DFT results

| formula | case | method | remark | result |
|---|---|---|---|---|
| In-Ga-Zn oxide (amorphous, 4:1:1 metal atomic ratio) | O atom (bonded to 2 In and 2 Zn; 3.33 Å from the defect) at an O vacancy holding two H (charge +2; as one H on metal and a hydroxyl; the missing O was bonded to 4 In; nearest metals In at 2.1 Å, In at 2.3 Å, In at 2.5 Å, In at 2.6 Å and Ga at 3.3 Å) | r2SCAN | such values missed their lab check; a learned potential made the glass | quadrupole coupling C_Q of ¹⁷O -1.70 MHz; field-gradient asymmetry η 0.42 |
| In-Ga-Zn oxide (amorphous, 2:1:3 metal atomic ratio) | O atom (bonded to 1 In and 2 Ga; 3.00 Å from the defect) at an O vacancy holding two H (charge 0; as two H on metals; the missing O was bonded to 1 Ga and 3 Zn; nearest metals Zn at 1.9 Å, Zn at 2.0 Å, Zn at 2.5 Å, Ga at 3.2 Å and Zn at 3.3 Å) | LAK on r²SCAN geometries | such values missed their lab check; a learned potential made the glass | quadrupole coupling C_Q of ¹⁷O 4.86 MHz |
| Ga2O3 (amorphous) | O atom (bonded to 3 Ga; 2.58 Å from the defect) at interstitial H (charge -1; as H on metal; nearest metals Ga at 1.6 Å, Ga at 1.8 Å, Ga at 2.8 Å, Ga at 2.9 Å and Ga at 3.0 Å) | LAK on r²SCAN geometries | such values missed their lab check; a learned potential made the glass; usually not the lowest form at this charge | quadrupole coupling C_Q of ¹⁷O 5.98 MHz |
| a-InGaZnO4 (cooling rate 3 K/ps) | O atom (bonded to 1 In and 3 Zn; 2.54 Å from the defect) at an O vacancy holding two H (charge 0; as two H on metals; the missing O was bonded to 2 In and 2 Zn; nearest metals In at 2.0 Å, Zn at 2.0 Å, Zn at 2.2 Å, In at 2.7 Å and Ga at 3.3 Å) | HSE06 on r²SCAN geometries | such values missed their lab check; a learned potential made the glass | quadrupole coupling C_Q of ¹⁷O -3.44 MHz |
| a-InGaO (In:Ga = 1:5) | O atom (neighbours Ga at 1.85 Å (which has 4 O), Ga at 1.91 Å (5 O), Ga at 2.10 Å (5 O); 2.45 Å from the defect) at interstitial H (charge -1; as H on metal; nearest metals Ga at 1.5 Å, Ga at 2.6 Å, Ga at 2.7 Å, In at 2.8 Å and Ga at 3.1 Å) | HSE06 on r²SCAN geometries | such values missed their lab check; a learned potential made the glass; usually not the lowest form at this charge; includes a lasting rearrangement of the glass | quadrupole coupling C_Q of ¹⁷O 5.93 MHz; field-gradient asymmetry η 0.64 |
| In-Ga-Zn oxide (amorphous, 3:1:1 metal atomic ratio) | O atom (neighbours Zn at 1.90 Å (which has 4 O), In at 2.15 Å (5 O), Zn at 2.17 Å (4 O), In at 2.20 Å (5 O); 2.13 Å from the defect) at an O vacancy holding one H (charge +1; as H on metal; the missing O was bonded to 2 In and 2 Zn; nearest metals Zn at 1.5 Å, In at 2.2 Å, In at 2.3 Å, Zn at 2.3 Å and Zn at 3.4 Å) | r2SCAN | such values missed their lab check; a learned potential made the glass | quadrupole coupling C_Q of ¹⁷O -1.55 MHz; field-gradient asymmetry η 0.26 |
| a-InGaO (In:Ga = 1:2) | O atom (bonded to 1 In and 2 Ga; 3.77 Å from the defect) at an O vacancy with one H 4.3 Å away (charge +1; as H on metal; the missing O was bonded to 1 In and 2 Ga; the metals nearest to the vacant site are Ga at 1.9 Å, In at 2.0 Å, Ga at 2.3 Å, In at 2.9 Å and Ga at 3.5 Å) | LAK on r²SCAN geometries | such values missed their lab check; a learned potential made the glass | quadrupole coupling C_Q of ¹⁷O 3.78 MHz |
| a-GaZnO (Ga:Zn = 1:5) | O atom (bonded to 4 Zn; 2.80 Å from the defect) at interstitial H (charge +1; as a hydroxyl; nearest metals Zn at 2.4 Å, Zn at 2.4 Å, Zn at 2.5 Å, Zn at 2.6 Å and Zn at 2.8 Å) | r2SCAN | such values missed their lab check; a learned potential made the glass; includes a lasting rearrangement of the glass | quadrupole coupling C_Q of ¹⁷O 2.17 MHz; field-gradient asymmetry η 0.39 |
| amorphous In-Zn oxide (In:Zn = 1:3) | O atom (bonded to 2 In and 2 Zn; 3.85 Å from the defect) at an O vacancy (charge +2; the missing O was bonded to 4 Zn; nearest metals Zn at 1.8 Å, Zn at 1.9 Å, Zn at 2.0 Å, Zn at 2.1 Å and Zn at 3.0 Å) | r2SCAN | such values missed their lab check; a learned potential made the glass | quadrupole coupling C_Q of ¹⁷O -3.18 MHz; field-gradient asymmetry η 0.31 |
| amorphous Ga-Zn oxide (Ga:Zn = 1:1) | O atom (bonded to 1 Ga and 2 Zn at 1.78 to 1.95 Å), defect-free, quenched sample 4 | HSE06 on r²SCAN geometries | such values missed their lab check; a learned potential made the glass | quadrupole coupling C_Q of ¹⁷O 5.31 MHz |
| a-InGaO (In:Ga = 1:1) | O atom (bonded to 2 In and 1 Ga; 2.90 Å from the defect) at an O vacancy holding one H (charge +1; as H on metal; the missing O was bonded to 1 In and 2 Ga; nearest metals Ga at 1.9 Å, In at 2.3 Å, Ga at 2.8 Å, In at 3.5 Å and In at 3.6 Å) | r2SCAN | such values missed their lab check; a learned potential made the glass | quadrupole coupling C_Q of ¹⁷O 3.05 MHz; field-gradient asymmetry η 0.47 |
| In-Ga-Zn oxide (amorphous, 2:3:1 metal atomic ratio) | O atom (neighbours Ga at 1.80 Å (which has 4 O), In at 2.08 Å (5 O), In at 2.12 Å (6 O); 4.0 Å from the defect) at an O vacancy holding two H (charge 0; as two H on metals; the missing O was bonded to 1 In and 2 Ga; nearest metals In at 1.9 Å, Ga at 2.0 Å, Ga at 2.5 Å, Ga at 3.2 Å and Ga at 3.6 Å) | LAK on r²SCAN geometries | such values missed their lab check; a learned potential made the glass; includes a lasting rearrangement of the glass | quadrupole coupling C_Q of ¹⁷O 4.16 MHz; field-gradient asymmetry η 0.28 |
| a-GaZnO (Ga:Zn = 2:1) | O atom (bonded to 3 Ga; 3.11 Å from the defect) at interstitial H (charge -1; as a hydroxyl; nearest metals Zn at 2.3 Å, Ga at 2.4 Å, Ga at 2.5 Å, Zn at 2.6 Å and Ga at 3.3 Å) | HSE06 on r²SCAN geometries | such values missed their lab check; a learned potential made the glass; it may ionize in a larger cell; metals trap two of the electrons | quadrupole coupling C_Q of ¹⁷O 5.67 MHz |
| a-GaZnO (Ga:Zn = 1:2) | O atom (bonded to 2 Ga and 2 Zn at 1.86 to 2.17 Å), defect-free, quenched sample 3 | HSE06 on r²SCAN geometries | such values missed their lab check; a learned potential made the glass | quadrupole coupling C_Q of ¹⁷O -3.12 MHz |
| amorphous Ga-Zn oxide (Ga:Zn = 5:1) | O atom (bonded to 2 Ga and 1 Zn; 3.17 Å from the defect) at interstitial H (charge -1; as H on metal; nearest metals Ga at 1.6 Å, Zn at 2.2 Å, Zn at 2.8 Å, Ga at 2.9 Å and Ga at 3.0 Å) | r2SCAN | such values missed their lab check; a learned potential made the glass; usually not the lowest form at this charge | quadrupole coupling C_Q of ¹⁷O 4.75 MHz; field-gradient asymmetry η 0.85 |
| a-InZnO (In:Zn = 1:1) | O atom (bonded to 1 In and 3 Zn; 2.84 Å from the defect) at interstitial H (charge -1; as a hydroxyl; nearest metals Zn at 2.5 Å, Zn at 2.6 Å, Zn at 2.7 Å, In at 2.9 Å and Zn at 3.2 Å) | r2SCAN | such values missed their lab check; a learned potential made the glass; it may ionize in a larger cell; metals trap two of the electrons, and in HSE06 such forms are almost never as stable as charge +1; the sign means little, as η is near 1 | quadrupole coupling C_Q of ¹⁷O 2.85 MHz; field-gradient asymmetry η 0.92 |
| a-InGaO (In:Ga = 2:1) | O atom (bonded to 1 In and 2 Ga at 1.90 to 2.18 Å), defect-free, quenched sample 8 | r2SCAN | such values missed their lab check; a learned potential made the glass | quadrupole coupling C_Q of ¹⁷O -3.84 MHz; field-gradient asymmetry η 0.38 |
| amorphous In-Ga-Zn oxide (In:Ga:Zn = 1:2:1) | O atom (bonded to 1 In, 1 Ga and 1 Zn; to 1 In, 2 Ga and 1 Zn without the defect; 3.39 Å from the defect) at interstitial H (charge -1; as H on metal; nearest metals Ga at 1.5 Å, Zn at 2.3 Å, Ga at 3.1 Å, Ga at 3.2 Å and Ga at 3.2 Å) | HSE06 on r²SCAN geometries | such values missed their lab check; a learned potential made the glass; usually not the lowest form at this charge | quadrupole coupling C_Q of ¹⁷O 5.14 MHz |
| amorphous In-Ga-Zn oxide (In:Ga:Zn = 10:1:1) | O atom (bonded to 1 In, 1 Ga and 1 Zn at 1.84 to 2.14 Å), defect-free, quenched sample 5 | HSE06 on r²SCAN geometries | such values missed their lab check; a learned potential made the glass; the sign means little, as η is near 1 | quadrupole coupling C_Q of ¹⁷O 3.77 MHz |
| In-Ga-Zn oxide (amorphous, 5:1:6 metal atomic ratio) | O atom (bonded to 2 In and 2 Zn; 3.21 Å from the defect) at interstitial H (charge +1; as a hydroxyl; nearest metals Zn at 2.5 Å, Zn at 2.5 Å, Zn at 2.5 Å, Zn at 2.6 Å and Zn at 2.8 Å) | r2SCAN | such values missed their lab check; a learned potential made the glass; includes a lasting rearrangement of the glass; the sign means little, as η is near 1 | quadrupole coupling C_Q of ¹⁷O 1.41 MHz; field-gradient asymmetry η 0.96 |
| a-InZnO (In:Zn = 1:2) | O atom (bonded to 2 In and 2 Zn; 3.38 Å from the defect) at an O vacancy holding one H (charge +1; as H on metal; the missing O was bonded to 3 Zn; nearest metals Zn at 1.7 Å, Zn at 1.8 Å, Zn at 2.7 Å, Zn at 2.9 Å and Zn at 3.2 Å) | HSE06 on r²SCAN geometries | such values missed their lab check; a learned potential made the glass | quadrupole coupling C_Q of ¹⁷O -2.67 MHz |
| In-Ga-Zn oxide (amorphous, 1:1:2 metal atomic ratio) | O atom (bonded to 2 In and 2 Zn; to 2 In and 1 Zn without the defect; 3.08 Å from the defect) at an O vacancy (charge 0; the missing O was bonded to 1 In, 1 Ga and 2 Zn; nearest metals Ga at 1.6 Å, In at 1.6 Å, Zn at 2.7 Å, Zn at 2.9 Å and Ga at 3.1 Å) | r2SCAN | such values missed their lab check; a learned potential made the glass | quadrupole coupling C_Q of ¹⁷O -2.94 MHz; field-gradient asymmetry η 0.50 |
| a-InZnO (In:Zn = 2:1) | O atom (bonded to 4 In; 2.90 Å from the defect) at an O vacancy holding two H (charge 0; as two H on metals; the missing O was bonded to 2 In and 2 Zn; nearest metals Zn at 2.1 Å, In at 2.3 Å, In at 2.5 Å, In at 3.0 Å and Zn at 3.3 Å) | HSE06 on r²SCAN geometries | such values missed their lab check; a learned potential made the glass; includes a lasting rearrangement of the glass | quadrupole coupling C_Q of ¹⁷O -2.95 MHz |
| In-Ga-Zn oxide (amorphous, 1:4:1 metal atomic ratio) | O atom (bonded to 2 Ga and 1 Zn at 1.86 to 2.03 Å), defect-free, quenched sample 6 | r2SCAN | such values missed their lab check; a learned potential made the glass; the sign means little, as η is near 1 | quadrupole coupling C_Q of ¹⁷O -5.34 MHz; field-gradient asymmetry η 0.93 |
| In-Ga-Zn oxide (amorphous, 5:1:3 metal atomic ratio) | O atom (bonded to 2 In and 1 Ga; 2.71 Å from the defect) at an O vacancy holding one H (charge -1; as H on metal; the missing O was bonded to 3 In and 1 Zn; nearest metals In at 1.6 Å, In at 2.0 Å, Zn at 2.1 Å, In at 2.7 Å and In at 3.4 Å) | HSE06 on r²SCAN geometries | such values missed their lab check; a learned potential made the glass; it may ionize in a larger cell; metals trap two of the electrons, and in HSE06 such forms are almost never as stable as charge +1 | quadrupole coupling C_Q of ¹⁷O 5.53 MHz |
| In-Ga-Zn oxide (amorphous, 2:1:1 metal atomic ratio) | O atom (bonded to 1 In and 2 Ga; 2.98 Å from the defect) at an O vacancy holding one H (charge +1; as H on metal; the missing O was bonded to 1 In and 2 Ga; nearest metals Ga at 1.7 Å, Ga at 2.2 Å, In at 2.3 Å, In at 3.0 Å and Zn at 3.4 Å) | HSE06 on r²SCAN geometries | such values missed their lab check; a learned potential made the glass | quadrupole coupling C_Q of ¹⁷O -4.80 MHz |
| a-InZnO (In:Zn = 1:5) | O atom (bonded to 4 Zn at 1.92 to 2.04 Å) (the lower in coupling of 2 such), defect-free, quenched sample 3 | HSE06 on r²SCAN geometries | such values missed their lab check; a learned potential made the glass | quadrupole coupling C_Q of ¹⁷O -2.19 MHz |
| In-Ga-Zn oxide (amorphous, 1:3:2 metal atomic ratio) | O atom (bonded to 3 Ga and 1 Zn; 2.70 Å from the defect) at an O vacancy with one H 3.6 Å away (charge -1; as H on metal; the missing O was bonded to 1 Ga and 3 Zn; the metals nearest to the vacant site are Zn at 1.2 Å, Ga at 1.6 Å, Zn at 2.4 Å, Ga at 3.0 Å and Ga at 3.5 Å) | r2SCAN | such values missed their lab check; a learned potential made the glass; metals trap two of the electrons, and in HSE06 such forms are almost never as stable as charge +1 | quadrupole coupling C_Q of ¹⁷O 2.94 MHz; field-gradient asymmetry η 0.32 |
| a-InZnO (In:Zn = 5:1) | O atom (bonded to 4 In at 2.14 to 2.21 Å), defect-free, quenched sample 6 | r2SCAN | such values missed their lab check; a learned potential made the glass | quadrupole coupling C_Q of ¹⁷O 2.27 MHz; field-gradient asymmetry η 0.60 |
| a-InGaO (In:Ga = 3:1) | O atom (bonded to 3 In; 3.43 Å from the defect) at an O vacancy holding two H (charge 0; as two H on metals; the missing O was bonded to 3 In and 1 Ga; nearest metals In at 2.1 Å, Ga at 2.2 Å, In at 2.3 Å, In at 2.4 Å and In at 3.3 Å) | LAK on r²SCAN geometries | such values missed their lab check; a learned potential made the glass | quadrupole coupling C_Q of ¹⁷O 3.66 MHz |